Formula; Space group; System; Theory; Result
FeB-type lanthanum monosilicide; -; (010) surface, 10.0 Å thick; PET-MAD-S 1.6 (machine-learned potential); surface energy γ 0.97 J/m^2
GeSi; R-3m; (0001) surface, 19.2 Å slab, dangling bonds saturated with H; PBEsol; conduction band minimum below the vacuum level 3.78 eV
B4Fe4NiPdPt2; Amm2; -; PET-OMat-S (machine-learned potential); formation energy from the elements -0.12 eV/atom
Al4GaP5; I-4m2; (100) surface, 7.8 Å thick; revPBE+D3(BJ); conduction band minimum below the vacuum level 4.20 eV